First-principles data

formula	space group	system	theory	remark	effective phonon energy at charge +1, +1/0 configuration coordinate [meV]	reorganisation energy λ for q = 0, starting at the q = +1 equilibrium geometry [eV]	Huang-Rhys parameter for charge state 0, from the relaxed geometry of charge state +1	effective phonon energy at charge 0, +1/0 configuration coordinate [meV]	full width at half maximum of the emission band at 0 K for electron capture at charge +1 [eV]
monoclinic HfO₂	No. 14	aluminum-hydrogen pair (Al_Hf–Hᵢ), N↑ − N↓ equivalent to 1 μB at q = +1 and 0 μB at q = 0	DD-r²SCAN	the same atoms are lower as another defect; such values missed their lab check	28	1.34	37	32	0.56